{"compound": "Cs3F7Th", "space_group": "Cm", "method": "DFT (r2SCAN)", "hole mass 10° off [101] [m₀]": 17, "mh* along b [m₀]": 39}
{"compound": "Cl8CrFe2", "space_group": "Cm", "method": "r2SCAN+U+rVV10", "hole effective mass at 12° from the c axis [m₀]": 5.5, "mh* along b [m₀]": 26, "hole effective mass mh* at 12° from the (100) normal [m₀]": 36}
{"compound": "Li2V2Se3S", "space_group": "P3m1", "method": "DFT (r2SCAN)", "mh* (ab plane) [m₀]": 1.7}
{"compound": "MoS4Se2W2", "space_group": "P3m1", "method": "r2SCAN+rVV10", "mh* (ab plane) [m₀]": 0.63, "hole eff. mass (c direction) [m₀]": 4.1}
{"compound": "AsK2LiS4", "space_group": "Fddd", "method": "r2SCAN+rVV10", "m*h,a [m₀]": 1.2, "mh* along b [m₀]": 1.6, "hole eff. mass (c direction) [m₀]": 2.5}
{"compound": "Na2InAlTe4", "space_group": "I-4", "method": "r2SCAN+rVV10", "mh* (ab plane) [m₀]": 0.99, "hole eff. mass (c direction) [m₀]": 0.41}
{"compound": "Ba2CaF12Zn3", "space_group": "R-3m", "method": "DFT (r2SCAN)", "mh* (ab plane) [m₀]": 1.3}
{"compound": "Ca2(Cl2)(SO4)2", "space_group": "C2/m", "method": "DFT (r2SCAN)", "mh* along b [m₀]": 1.7, "m*h,a [m₀]": 5.0}